DFT results

Si2CN4 (Aea2), Rh on Si's site
functional: DD-RSH-CAM
distance from the Rh atom to its nearest neighbour, N (charge +3): 1.90 Å
displacement of the Rh atom from the lattice site (charge +3): 1.31 Å
distance from the Rh atom to its nearest neighbour, N (charge +1): 1.81 Å
displacement of the Rh atom from the lattice site (charge +1): 0.20 Å
distance from the Rh atom to its nearest neighbour, N (charge 0): 1.91 Å
displacement of the Rh atom from the lattice site (charge 0): 0.27 Å